First-principles data

## Ge-O scission by HCl (aqueous, Ge cluster model GeH(GeH3)2-OH), associative mechanism, 3 additional explicit waters, preformed etchant complex at 1 mol/L
ωB97M-V/SMD//B3LYP-D4 results
remark: this method missed its lab check; no saddle was found, so a constrained structure stands in for it
Gibbs energy of the second transition state relative to the separated reactants (Ge-O breaks, 25 °C): -11.6 kJ/mol